Q: What does RPBE on r2SCAN geometries give for Y_V in V2N (No. 162) (remark: not checked against measurements)?
A: The solution energy (against bulk Y and bulk V) is 2.15 eV.

Q: What does RPBE on rescaled r2SCAN geometries give for interstitial Br in Pt (Fm-3m) (most stable site, Br next to 4 Pt, Br taken from Br2 gas) (remark: not checked against measurements; run without spin, though r2SCAN would give the crystal moments; the small cell strains the interstitial, raising its energy)?
A: The solution energy (without zero-point energy) is 6.57 eV and the solution energy (with zero-point energy from r2SCAN) is 6.61 eV.

Task: estimate the PBEsol on r2SCAN geometries result for Pd_i in TaN (No. 187) (remark: not checked against measurements; it pushes an atom of N off its site).
Answer: solution energy (against bulk Pd) 11.98 eV

Q: What does PBEsol on r2SCAN geometries give for Y_Ta in TaSi2 (No. 180) (element-rich limits at μ_i = μ_i(pure element) or where a vacancy formation energy reaches zero, other compounds neglected) (remark: not checked against measurements)?
A: The solution energy (Ta-rich, Y from bulk Y) is 1.36 eV and the solution energy (Si-rich, Y from bulk Y) is -0.39 eV.

Task: estimate the optB86b-vdW on r2SCAN geometries result for Ni_i in AlTi2C (No. 194) (remark: not checked against measurements).
Answer: solution energy (against bulk Ni) -0.05 eV

Task: estimate the PBEsol on r2SCAN geometries result for vanadium incorporated on the Ni sublattice in Ni3Si (No. 221) (element-rich limits at μ_i = μ_i(pure element) or where a vacancy formation energy reaches zero, other compounds neglected) (remark: not checked against measurements).
Answer: solution energy (Ni-rich, V from bulk V) 0.68 eV and solution energy (Si-rich, V from bulk V) -0.02 eV

Task: estimate the PBEsol on r2SCAN geometries result for molybdenum interstitial in amorphous ZrSiO4 (charge state +1, E_F at midgap, averaged over the lowest-energy site of each cell) (remark: not checked against measurements; a learned potential made the glass).
Answer: solution energy (against bulk Mo) 2.94 eV and solution energy (against a free Mo atom) -4.18 eV

Task: estimate the optB86b-vdW on r2SCAN geometries result for Nb_i in Ta2C (No. 164) (remark: not checked against measurements; a lower, disordered structure isn't counted).
Answer: solution energy (against bulk Nb) 7.87 eV

Task: estimate the DFT-r2SCAN result for Ga_i in ZrN (No. 225) (remark: not checked against measurements; it pushes an atom of N off its site).
Answer: solution energy (against bulk Ga) 8.06 eV

Q: What does RPBE on rescaled r2SCAN geometries give for F_i in MoN (No. 62) (most stable site, F next to 3 Mo and 4 N, host N displaced off the lattice sites, F taken from HF with release of H2) (remark: not checked against measurements; the defect's cell may have distorted, which slightly raises its energy)?
A: The solution energy (without zero-point energy) is 4.76 eV and the solution energy (with zero-point energy from r2SCAN) is 4.74 eV.

Q: What does optB86b-vdW on r2SCAN geometries give for Fe_Ti in TiSi (No. 62) (remark: not checked against measurements)?
A: The solution energy (against bulk Fe and bulk Ti) is 2.19 eV.

Task: estimate the DFT-r2SCAN result for Os_Si in Pd2Si (No. 189) (lowest-energy inequivalent site, rich limits bounded by the elemental phases or spontaneous vacancy formation, competing compounds not considered) (remark: not checked against measurements).
Answer: solution energy (Pd-rich, Os from bulk Os) 2.09 eV and solution energy (Si-rich, Os from bulk Os) 4.17 eV

Task: estimate the RPBE on r2SCAN geometries result for Ga_Nb in Nb2N (No. 162) (element-rich limits at μ_i = μ_i(pure element) or where a vacancy formation energy reaches zero, other compounds neglected) (remark: not checked against measurements).
Answer: solution energy (Nb-rich, Ga from bulk Ga) 2.17 eV and solution energy (N-rich, Ga from bulk Ga) 0.95 eV

Q: What does PBEsol on r2SCAN geometries give for Cd_Si in Ti5Si3 (No. 193) (remark: not checked against measurements)?
A: The solution energy (against bulk Cd and bulk Si) is 3.01 eV.

Task: estimate the r2SCAN+rVV10 result for one N2 molecule in CaMgSi2O6 in the amorphous state (most stable location in one simulation box, center-to-nearest-atom distance in undisturbed glass: 2.71 Å, shortest contact: N···Mg 2.64 Å) (remark: not checked against measurements; a learned potential made the glass).
Answer: solution energy (from the free gas, negative if bound) -0.39 eV and zero-point correction to the solution energy 0.05 eV

Task: estimate the DFT-r2SCAN result for an extra Ti atom in porous OSG (SiCOH) with CH3:Si = 2:3 (charge state +1, E_F at midgap, averaged over the lowest-energy site of each cell) (remark: not checked against measurements; the glass is a bond-switching model).
Answer: solution energy (against bulk Ti) 1.63 eV and solution energy (against a free Ti atom) -3.01 eV